Compound; Symmetry; Functional; Lightness in the CIE L*a*b* color space; Redness (a*); Yellowness (b*); CIELAB chroma C*
ScRhPdCu; Pmmm, no. 47; r²SCAN; 81; -2; -2; 3
Mg2PdAg; Fm-3m; r²SCAN; 86; 16; 9; 18